compound & space group & theory & enthalpy of formation [eV/atom] \\
\hline
TiPd2NiGe2 & P-4m2, #115 & r2SCAN & -0.32 \\